{"compound": "dissociation step *HCOOH → *HCO + *OH on F/Mo(110) with 7.1 F atoms per nm² already on the surface", "system": "1.12 nm² cell", "method": "optB88-vdW//rev-vdW-DF2", "remark": "the same calculation in rev-vdW-DF2 missed its lab check on clean surfaces' barriers; the barrier may be too high, as the path starts above the reactants' lowest state; the layer rearranges into a higher form than its reference, and a lower one may exist", "ΔEa,app (covered − clean), with gas-phase reference states [eV]": 0.61}
{"compound": "reaction Ir(acac)3* + O* → Ir(CH3C(O)CC(CH3)O)(acac)2* + OH* on Ir(111) precovered with 5.0 O per nm²", "system": "1.61 nm² cell, acac: acetylacetonate", "method": "rev-vdW-DF2", "remark": "this method missed its lab check on clean surfaces' barriers; the barrier may be too high, as the path starts above the reactants' lowest state; the clean surface was searched harder than the layer; the clean surface's cell may differ in width", "ΔEa,app (covered − clean), with gas-phase reference states [eV]": 0.40}
{"compound": "the reaction BH3* + Cl* → BH2* + HCl* on Rh(111) precovered with 6.0 Cl per nm²", "system": "1.01 nm² cell", "method": "RPBE//rev-vdW-DF2", "remark": "the barrier may be too high, as the path starts above the reactants' lowest state; the layer rearranges into a higher form than its reference, and a lower one may exist; only an estimate, as no saddle converged; the clean surface's value is doubtful", "ΔEa,app (covered − clean), with gas-phase reference states [eV]": 1.16}
{"compound": "reaction N2H4* → 2 NH2* on Ru(0001) precovered with 0.6 cymene per nm²", "system": "1.59 nm² cell, cymene: p-cymene", "method": "RPBE//rev-vdW-DF2", "remark": "the clean surface's cell may differ in width", "ΔEa,app (covered − clean), with gas-phase reference states [eV]": 0.30}
{"compound": "reaction Ni(CO)4* → Ni(CO)3* + CO* on Al/Ni-terminated NiAl(110) precovered with 5.3 CH3 per nm²", "system": "0.94 nm² cell", "method": "optB88-vdW//rev-vdW-DF2", "remark": "the same calculation in rev-vdW-DF2 missed its lab check on clean surfaces' barriers; counts from the reactant's rearranged layer; the top may be too high, as its layer is in a higher form than the reactant's; it binds differently on the clean surface", "ΔEa,app (covered − clean), with gas-phase reference states [eV]": -0.02}
{"compound": "decomposition of adsorbed Al(CH3)2Cl to adsorbed Al(CH3)2 and adsorbed Cl on aluminum-terminated θ-CuAl2(001) with 10.9 preadsorbed nitrogen atoms per square nanometer", "system": "1.46 nm² cell", "method": "RPBE//rev-vdW-DF2", "remark": "the surface itself rearranges; may include a further rebuilding of the surface; it binds differently on the clean surface", "ΔEa,app (covered − clean), with gas-phase reference states [eV]": -0.25}
{"compound": "elementary reaction MoF6* → MoF5* + F* on Si-terminated MoSi2(112) (tetragonal phase) at a preadsorbed Si coverage of 16.9 nm⁻²", "system": "1.24 nm² cell", "method": "r2SCAN+rVV10//rev-vdW-DF2", "remark": "the same calculation in rev-vdW-DF2 missed its lab check on clean surfaces' barriers; the layer has a lower arrangement that the search missed; the surface itself rearranges; counts from the reactant's rearranged layer; only an estimate, as no saddle converged; the clean surface's value is doubtful; further bonds break past the saddle", "ΔEa,app (covered − clean), with gas-phase reference states [eV]": -0.08}